When the (100) orthorhombic CoFeN surface (Pmn21) (d_slab = 5.6 Å) is calculated with DFT (PBE), the surface energy is 1.57 J m-2.
We ran DFT (PBEsol) on the (010) monoclinic MnSbS2Br surface (C2/m) (d_slab = 7.6 Å) and found that its mean NN distance is 2.465 angstrom, its slab thickness d between the centres of the outermost atoms is 6.163 angstrom and its shortest interatomic distance is 2.382 angstrom.
When a 2D sheet of 2H-tungsten ditelluride (4-layer) is calculated with DFT-LDA (remark: doubtful), the m_h* (harmonic average over directions) is 1.018 mₑ.
When monoclinic ordered GeS0.5Te0.5 (P21/m) is calculated with DFT-LDA, the maximum zone-centre phonon frequency ω_max of the modelled cell is 288.1 cm⁻¹.
We ran DFT (PBEsol) on tetragonal Co2SrAs2 (I4/mmm) and found that its formation energy per atom is -0.65 eV per atom.
When monoclinic Ni3Co2Fe5 (P2/m) is calculated with DFT (PBEsol), the density of states N(E) averaged over approximately E_F ± 0.4 eV is 1.046 states/eV per atom, the spin polarisation in the vicinity of the Fermi level is -19.97 % and the largest atomic spin magnetic moment is 2.476 μ_B.
We ran SevenNet-0 (machine-learned potential) on tetragonal Al2BiLaO6 (I-42m) and found that its maximum zone-centre phonon frequency ω_max of the modelled cell is 720.7 cm⁻¹.
We ran SevenNet-0 (machine-learned potential) on trigonal Co2Rh (P-3m1) and found that its shear modulus (VRH average) is 68.28 GPa, its Hill-averaged Young's modulus is 185.2 GPa, its C11 is 353.2 GPa, its C12 is 162.7 GPa, its C13 is 141.7 GPa and its C33 is 335.9 GPa.
We ran MACE-MPA-0 (machine-learned potential) on La4Hf3TiO14 (R-3m) and found that its shear modulus (VRH average) is 86.80 GPa, its Hill-averaged Young's modulus is 223.8 GPa, its maximum zone-centre phonon frequency ω_max of the modelled cell is 713.6 cm⁻¹, its formation energy referenced to the Fd-3m phases of La2Ti2O7 and La2Hf2O7 is 0.975 meV/atom, its Poisson's ratio (Hill) is 0.289 and its polycrystalline P-wave velocity is 6.315 km s⁻¹.
We ran DFT (PBE) on CdZn5O6 (Pmm2) and found that its a-axis length is 3.320 angstrom, its b lattice parameter is 10.05 angstrom and its c is 4.698 angstrom.
When the (100) surface of ZrO2 (Pca21) (8.0 Å film) is calculated with DFT (PBE), the mean NN distance is 2.019 angstrom, the slab thickness d between the centres of the outermost atoms is 7.391 angstrom and the shortest interatomic distance is 1.991 angstrom.
When a sheet of Sn4SeS3 (Pm) (1 layer) is calculated with r2SCAN meta-GGA (remark: doubtful), the E_vac − E_VBM is 4.42 eV.
When Zr substituting for Al in rhombohedral AlGaO3 (R32) (1 out of 8) is calculated with DFT (PBEsol), the a-axis length is 4.968 angstrom, the c is 13.37 angstrom, the ⟨d_NN⟩ (dopant site, 6-fold coordination) is 2.091 angstrom and the volume change per atom is 4.284 %.
We ran HSE06+D3(BJ) on the (110) B1 lithium chloride surface (d_slab = 3.6 Å) and found that its electron affinity is 1.52 eV.
We ran DFT (PBEsol) on neutral antisite Os on the Mo sublattice in A15 OsMo3 (Pm-3n) (32 atoms per supercell) and found that its density of states N(E) averaged over approximately E_F ± 0.4 eV is 0.956 states/eV per atom.
We ran DFT (PBEsol) on the (100) monoclinic PbAl surface (C2/m) (d_slab = 15.8 Å) and found that its mean NN distance is 2.967 angstrom, its slab thickness d between the centres of the outermost atoms is 13.57 angstrom and its shortest interatomic distance is 2.777 angstrom.